First-principles data

compound  system  theory  result
wurtzite ZnO with 50% Mg on the cation sublattice  film orientation (0001), -2% biaxial strain, Zn24Mg24O48 simulation cell, one quasi-random structure  r2SCAN+rVV10  effective coordination number (ECN) of Zn 4.0; average bond length of Zn 1.961 angstrom; effective coordination number (ECN) of Mg 4.0; average bond length of Mg 1.948 angstrom; effective coordination number (ECN) of O 4.0; average bond length of O 1.955 angstrom
anion-substituted WZ ZnO ([S] = 4.17% of anions)  σ = 0, Zn48O46S2 supercell  r2SCAN+rVV10  effective coordination number (ECN) of Zn 3.9; average bond length of Zn 1.974 angstrom; effective coordination number (ECN) of O 4.0; average bond length of O 1.970 angstrom; effective coordination number (ECN) of S 4.1; average bond length of S 2.269 angstrom
wurtzite ZnO with Sr on 25% of the cation sites  stress-free, one quasi-random Zn36Sr12O48 cell  r2SCAN+rVV10  effective coordination number (ECN) of Zn 4.0; average bond length of Zn 1.984 angstrom; effective coordination number (ECN) of Sr 4.2; average bond length of Sr 2.384 angstrom; effective coordination number (ECN) of O 3.4; average bond length of O 2.009 angstrom
non-polar orthorhombic (Pbcn) Hf0.5Zr0.5O2 with Zn on 3.12% of the cation sites and compensating vacancies on 1.56% of the O sites  stress-free, one quasi-random Zr16Hf15ZnO63 cell  r2SCAN+rVV10  effective coordination number (ECN) of Zn 4.9; average bond length of Zn 2.048 angstrom; effective coordination number (ECN) of Hf 5.7; average bond length of Hf 2.078 angstrom; effective coordination number (ECN) of Zr 5.7; average bond length of Zr 2.092 angstrom
h-BN-like ZnO with 33.3% Mg substitution on the cation sublattice, layers constrained to be planar  film constrained in plane to the (0001) net of the wurtzite phase, equibiaxial strain +1%, alloy modeled by one Zn32Mg16O48 SQS  r2SCAN+rVV10  effective coordination number (ECN) of Zn 3.5; average bond length of Zn 1.913 angstrom; effective coordination number (ECN) of Mg 4.0; average bond length of Mg 1.939 angstrom; effective coordination number (ECN) of O 3.6; average bond length of O 1.922 angstrom
wurtzite ZnO with Sr on 33.3% of the cation sites  stress-free, one quasi-random Zn32Sr16O48 cell  r2SCAN+rVV10  effective coordination number (ECN) of Zn 3.9; average bond length of Zn 1.989 angstrom; effective coordination number (ECN) of Sr 4.2; average bond length of Sr 2.382 angstrom; effective coordination number (ECN) of O 3.2; average bond length of O 2.030 angstrom
wurtzite-structure ZnO with 12.5% cation-site occupancy by aluminum and 6.25% charge-compensating metal-site vacancies  no applied stress, one SQS realization with cell contents Zn39Al6O48  r2SCAN+rVV10  effective coordination number (ECN) of Zn 3.9; average bond length of Zn 1.961 angstrom; effective coordination number (ECN) of Al 4.0; average bond length of Al 1.781 angstrom; effective coordination number (ECN) of O 3.6; average bond length of O 1.924 angstrom
wurtzite ZnO with 8.33% Na and 8.33% Al on the cation sublattice  no applied stress, one SQS realization with cell contents Zn40Na4Al4O48  r2SCAN+rVV10  effective coordination number (ECN) of Zn 3.9; average bond length of Zn 1.961 angstrom; effective coordination number (ECN) of Na 4.0; average bond length of Na 2.185 angstrom; effective coordination number (ECN) of Al 4.0; average bond length of Al 1.795 angstrom
zinc-blende-type Zn0.67Mg0.33O alloyed with Sr at a cation fraction of 8.33%  no applied stress, one SQS realization with cell contents Zn28Mg16Sr4O48  r2SCAN+rVV10  effective coordination number (ECN) of Zn 4.0; average bond length of Zn 1.979 angstrom; effective coordination number (ECN) of Mg 4.0; average bond length of Mg 1.966 angstrom; effective coordination number (ECN) of Sr 4.0; average bond length of Sr 2.330 angstrom
wurtzite ZnS with 25% Cd on the cation sublattice  no applied stress, one SQS realization with cell contents Zn36Cd12S48  r2SCAN+rVV10  effective coordination number (ECN) of Zn 4.0; average bond length of Zn 2.336 angstrom; effective coordination number (ECN) of Cd 4.0; average bond length of Cd 2.510 angstrom; effective coordination number (ECN) of S 3.9; average bond length of S 2.367 angstrom
monoclinic P21/c Hf0.5Zr0.5O2 with 3.12% cation-site Zn doping and 1.56% of O sites vacant for charge compensation  εxx = εyy = -2% referred to the polar phase's (001) plane, this phase's own lowest-energy orientation, one SQS realization, Zr16Hf15ZnO63  r2SCAN+rVV10  effective coordination number (ECN) of Zn 5.4; average bond length of Zn 2.099 angstrom; effective coordination number (ECN) of Hf 6.6; average bond length of Hf 2.106 angstrom; effective coordination number (ECN) of Zr 6.5; average bond length of Zr 2.118 angstrom
wurtzite ZnO with 8.33% Na and 8.33% In on the cation sublattice  no applied stress, one SQS realization with cell contents Zn40Na4In4O48  r2SCAN+rVV10  effective coordination number (ECN) of Zn 3.9; average bond length of Zn 1.968 angstrom; effective coordination number (ECN) of Na 3.9; average bond length of Na 2.207 angstrom; effective coordination number (ECN) of In 4.1; average bond length of In 2.074 angstrom